| Crystal | Symmetry | Theory | Formation energy [eV per atom] |
|---|---|---|---|
| Ag1 Cu3 F12 Rb4 | I4/mmm, no. 139 | r2SCAN+U | -2.3 |
| PdCuAuIn | F-43m | r2SCAN | -0.2 |
| Ag1 Ca4 Ga1 | P4/mmm, no. 123 | r2SCAN | -0.3 |
| Na1 O8 P2 Pu1 | C2/m, no. 12 | r2SCAN | -2.5 |
| MgPd7Au4 | P-1 | r2SCAN | -0.2 |
| Na2 O8 Ru3 | C2/m, no. 12 | r2SCAN | -1.3 |
| Ga2 Ti3 V3 | R32, no. 155 | r2SCAN | -0.3 |
| F6 K1 Rb1 Zr1 | P-31c, no. 163 | r2SCAN | -3.6 |
| Cu4 La1 O8 Sr3 | Pmc2_1, no. 26 | r2SCAN | -2.1 |
| Fe4 Mo1 Ta1 | F-43m, no. 216 | r2SCAN | 0.0 |
| Hf1 Mo1 Pd1 Zr1 | F-43m, no. 216 | r2SCAN | -0.4 |
| Al1 Mn1 Rb1 Te3 | Cmcm, no. 63 | r2SCAN+rVV10 | -0.8 |